1. SrAgZnSi2(100) surface in #119, 4.3 Å film: DFT (r2SCAN) mean NN distance 2.586 Å, distance between the top and bottom atomic planes of the slab 2.656 Å, shortest nearest-neighbor distance 2.350 Å